Simulation summary

iron indium selenide (FeIn$_2$Se$_4$) [#121], (101) surface plane, 10.3 Å thick layer / DFT (LDA) / magnetic moment per atom: 0.57 μB/atom
γ-LiFeO2 [I41/amd], (001) surface, 6.1 Å film / DFT-r2SCAN / magnetic moment per atom: 1.22 μB/atom
SrV$_3$O$_8$ [#12], (100) surface plane, 8.6 Å thick layer / DFT-HSE06 / magnetic moment per atom: 0.08 μB/atom
FeAsO4 [Pmn21] / TASK (remark: not the ground state) / magnetic moment per atom: 0.83 μB/atom